According to rVV10, a Se_Cl⁰ center in SbSeCl [P2_1/m] (24-atom cell) has a mean outward NN displacement Δr around the defect of -0.126 Å and a maximum host-atom displacement Δr_max of 0.160 Å.
At the r2SCAN+D3(BJ)-ATM+SOC level, a Sn_Pt⁰ center (next to 3 Lu and 6 Sn) in SnPtLu [P31m] (27-atom cell, from the pure elements) (remark: doubtful: it includes the strain energy of another functional's geometry) shows a ΔEf of 3.17 eV.